1. B2 W₀.₅Mo₀.₅, -3% uniaxial strain along [111]: GGA-PBEsol unit cell dimension a 3.132 Å, mass density 15.13 g/cm^3, mean NN distance 2.641 Å, minimum first-shell distance around Mo 2.641 Å, d_max from Mo to its first coordination shell 2.736 Å, average transverse strain 0.936 %